According to HSE06, monoclinic Y<sub>2</sub>O<sub>2</sub>(O<sub>2</sub>) (space group C2/m) has an energy above the lowest-energy combination of other phases of 27 meV per atom.

According to r²SCAN, of the electrons alone, AgBiS2 (space group R-3m) has a refractive index (RI) of 3.828 and a birefringence of 0.473.

According to r²SCAN+rVV10, Na5Co2Al3O10 (space group R-3m) has a heat of formation of -2.35 eV atom⁻¹.

At the r2SCAN level, NaZr2(PO4)3 (space group R-3c) shows a r2SCAN electronic dielectric constant of 2.84.